## MnGeCl₄ (#12), free-standing 2D crystal, 1 layer
r²SCAN+rVV10 results
largest atomic spin magnetic moment: 4.566 μB

## Mg₂VO₃ (magnesium vanadium oxide) (#12), neutral vanadium on the Mg site, 48-atom cell
r²SCAN results
largest atomic spin magnetic moment: 2.480 μB

## HCuTlSeO₅ (#11)
LDA+U results
remark: not the ground state
largest atomic spin magnetic moment: 0.000 μB

## Fe2CoGe (F-43m), Cd substituting for Ge, 1 in 8
GGA-PBEsol results
largest atomic spin magnetic moment: 2.674 μB

## Ag2MnCr2S6 (C2/m), (110) surface, 10.1 Å film
HLE16 results
largest atomic spin magnetic moment: 4.022 μB

## InMnF3 (Ama2), (100) surface, 4.1 Å film
r²SCAN results
remark: not the ground state
largest atomic spin magnetic moment: 4.193 μB

## CaCr₂HfO₆ (calcium chromium hafnium oxide) (#146)
WC results
largest atomic spin magnetic moment: 2.639 μB

## Sr₂FeAuO₆ (strontium iron gold oxide) (#148), (112̄0) slab, 11.2 Å film
HSE results
remark: not the ground state
largest atomic spin magnetic moment: 3.482 μB

## In₈Al₁₅GeP₂₄ (#146)
r²SCAN+D3(BJ)-ATM results
largest atomic spin magnetic moment: 0.145 μB

## Ba₃SrNi₂O₈ (barium strontium nickel oxide) (#38)
HSE results
largest atomic spin magnetic moment: 0.055 μB

## Tl2ReCl2Br4 (C2/m), (110) surface, 11.5 Å film
r²SCAN results
remark: not the ground state
largest atomic spin magnetic moment: 2.030 μB

## FeRhS₄ (iron rhodium sulfide) (#14), (010) slab, 11.0 Å film
r²SCAN+rVV10 results
largest atomic spin magnetic moment: 1.006 μB